a Si vacancy near the interface of nitrided SiO2 on the polar faces of 4H-SiC, 0.6 Å into the 4H-SiC from interface 1, the Si face, (0001), of 4H-SiC against nitrided SiO2, at a site bonded to 3 C + 1 N by TASK (remark: one site in one model; the defect moves or rebonds away from this site; a broken-symmetry spin state; the same calculation in HSE06 missed its lab check) → effective correlation energy U (charge 0) -0.58 eV, effective correlation energy U (charge -1) 0.75 eV